Calculated properties

- triclinic Ba4Zn3Fe2Si3O16 (P1, triclinic): r²SCAN maximum atomic magnetic moment μ_max 3.49 μB, μ_0M_s 0.00 T, energy by which FM order is favored over the best competing order -376 meV per magnetic atom
- Ba3IrO6 (P21/c): r²SCAN maximum atomic magnetic moment μ_max 1.19 μB, μ_0M_s 0.00 T, energy by which FM order is favored over the best competing order -24 meV per magnetic atom
- LuFe12B6 (R-3m): r²SCAN maximum atomic magnetic moment μ_max 2.61 μB, μ_0M_s 1.53 T, absolute value of the spin polarization at E_F 35 %, energy by which FM order is favored over the best competing order 106 meV per magnetic atom
- cubic AgZrO3 (Im-3, cubic): r²SCAN (remark: the magnetic order is undecided) maximum atomic magnetic moment μ_max 0.30 μB, μ_0M_s 0.09 T, absolute value of the spin polarization at E_F 100 %, energy by which FM order is favored over the best competing order 3 meV per magnetic atom
- monoclinic CuZn2O3 (Cc, monoclinic): r²SCAN (remark: the magnetic order is undecided) maximum atomic magnetic moment μ_max 0.65 μB, μ_0M_s 0.17 T, absolute value of the spin polarization at E_F 100 %, energy by which FM order is favored over the best competing order 1 meV per magnetic atom
- orthorhombic TcNi2B2 (Pnnm, orthorhombic): r²SCAN (remark: the magnetic order is undecided) maximum atomic magnetic moment μ_max 0.11 μB, μ_0M_s 0.06 T, absolute value of the spin polarization at E_F 13 %, energy by which FM order is favored over the best competing order 0.0 meV per magnetic atom
- rhombohedral Ca5Ni9 (R3m, rhombohedral): r²SCAN maximum atomic magnetic moment μ_max 0.37 μB, μ_0M_s 0.08 T, absolute value of the spin polarization at E_F 38 %, energy by which FM order is favored over the best competing order 5 meV per magnetic atom
- orthorhombic RbLiFe2O4 (Pna21, orthorhombic): r²SCAN+U maximum atomic magnetic moment μ_max 3.70 μB, μ_0M_s 0.00 T, energy by which FM order is favored over the best competing order -276 meV per magnetic atom
- triclinic NaCoTaO4 (P1, triclinic): r²SCAN+U (remark: the magnetic order is undecided) maximum atomic magnetic moment μ_max 2.58 μB, μ_0M_s 0.05 T, energy by which FM order is favored over the best competing order -34 meV per magnetic atom
- monoclinic Li3Fe2O5 (Cc, monoclinic): r²SCAN+U maximum atomic magnetic moment μ_max 3.90 μB, μ_0M_s 0.00 T, energy by which FM order is favored over the best competing order -42 meV per magnetic atom
- monoclinic ZrV2O6 (C2/c, monoclinic): r²SCAN+U (remark: the magnetic order is undecided) maximum atomic magnetic moment μ_max 0.77 μB, μ_0M_s 0.25 T, energy by which FM order is favored over the best competing order 1 meV per magnetic atom
- LaCoPt4 (P6/mmm): GGA-PBEsol maximum atomic magnetic moment μ_max 0.98 μB, μ_0M_s 0.00 T, absolute value of the spin polarization at E_F 0.00 %, energy by which FM order is favored over the best competing order -22 meV per magnetic atom